Q: What does WC give for tetragonal Zr2CN in P4/mmm, tetragonal?
A: The density of states within about 0.4 eV of the Fermi level is 0.266 states/eV per atom.

Q: What does PBE give for cubic ordered Sc0.25Al0.75N in Pm-3m, cubic?
A: The volume is 9.4 Å³/atom.

Q: What does PBE give for the (010) orthorhombic Mn2WB4 surface in Immm, orthorhombic (6.2 Å slab)?
A: The work function is 4.94 eV.

Task: estimate the r2SCAN+D3(BJ) result for a 2D sheet of tetragonal SnCuO2 in P4mm, tetragonal (3 layers thick).
Answer: density of states within about 0.2 eV of the Fermi level 0.235 states/eV per atom